DFT results

According to r2SCAN+rVV10, the reaction Cu(acac)2 → Cu(acac)* + acac* (dissociative adsorption) on clean (111) surface of Al (surface supercell of 1.10 nm²) (remark: not checked against measurements) has an E(product) − E(separated reactants) of -3.19 eV and a reaction energy relative to the separated reactants, product at the best site found of -3.42 eV.
At the HSE06-D3(BJ)//r2SCAN+rVV10 level, the reaction O-AlMe(OiPr)* + H2O → O-AlMe(OH)* + iPrOH (co-reactant's ligand exchange; following O-H* + AlMe2(OiPr) → O-AlMe(OiPr)* + CH4; the grafted Al is bonded to one O and one OH of the surface) on (101) surface of α-cristobalite SiO2 with 4.9 Q³ silanols per nm² (simulation cell of area 1.63 nm²) (remark: not checked against measurements) shows a reaction energy after byproduct desorption, relative to the separated reactants of 0.54 eV, an energy of reaction ΔE_r at the most favourable site studied (reactants and products both separated) of 0.18 eV, a reaction energy ΔE_r before product desorption, referenced to the separated reactants of -0.76 eV and an energy change on desorption of the product molecule (adsorbed → gas) of 1.30 eV.
According to rev-vdW-DF2 on r2SCAN+rVV10 geometries, the reaction P=O + HCl → P(Cl)-OH of one molecule with one P=O bond in phosphosilicate glass with one P to eight Si (modelled as Si32P4O74) (lowest found in a search over such bonds) (remark: the same calculation in r2SCAN+rVV10 missed its lab check on reaction energies; the glass is a bond-switching model) has a ΔE_r with respect to the isolated gas molecule and the empty glass host (exothermic if < 0) of 0.65 eV.
At the HSE06-D3(BJ)//r2SCAN+rVV10 level, the etch step (*N)2SiF2 + HF(g) + HF(g) → (*N)SiF3 + *NH + HF(g) (HF breaking the Si-N back bond, with a second HF as the proton's relay; once the site has reacted with 1 HF; the site also has a dative bond to *NH2) on β-Si3N4(0001) passivated by 6.0 NH2 and 6.0 NH per nm² (cell area 1.50 nm²) (remark: not checked against measurements) shows a reaction energy ΔE = E(separated products) − E(separated reactants) of -0.54 eV and a ΔE from separated reactants to adsorbed products, prior to desorption of -1.02 eV.